When In3PSb2 (space group Pmm2) is calculated with SevenNet-l3i5 (machine-learned potential), the polycrystalline shear modulus in the Voigt-Reuss-Hill approximation is 17.46 GPa, the polycrystalline Young's modulus (Hill) is 46.14 GPa, the highest Γ-point phonon frequency of the simulation cell is 297.0 cm-1, the Hill-averaged Poisson ratio is 0.321, the Vickers hardness (empirical model) is 2.637 GPa and the vL (polycrystal) is 3.572 km/s.
When Al3ScO6 (space group R3) is calculated with MACE-MPA-0 (machine-learned potential), the polycrystalline shear modulus in the Voigt-Reuss-Hill approximation is 112.4 GPa, the polycrystalline Young's modulus (Hill) is 284.9 GPa, the highest Γ-point phonon frequency of the simulation cell is 704.0 cm-1, the E_mix (ref. Sc2O3 and Al2O3, both R-3c) is 43.50 meV atom⁻¹, the Hill-averaged Poisson ratio is 0.268 and the vL (polycrystal) is 9.528 km/s.
We ran MACE-MPA-0 (machine-learned potential) on ordered In0.8Ga0.2As0.6Sb0.4 (space group Cm) and found that its polycrystalline shear modulus in the Voigt-Reuss-Hill approximation is 19.72 GPa, its polycrystalline Young's modulus (Hill) is 51.79 GPa, its highest Γ-point phonon frequency of the simulation cell is 211.3 cm-1 and its E_mix (ref. In5As3Sb2 and Ga5As3Sb2, both Cm) is 9.738 meV atom⁻¹.
When In2ZnSe4 (space group Aem2) is calculated with PET-MAD-S 1.6+D3(BJ) (machine-learned potential), the polycrystalline shear modulus in the Voigt-Reuss-Hill approximation is 20.25 GPa, the polycrystalline Young's modulus (Hill) is 51.27 GPa and the highest Γ-point phonon frequency of the simulation cell is 226.8 cm-1.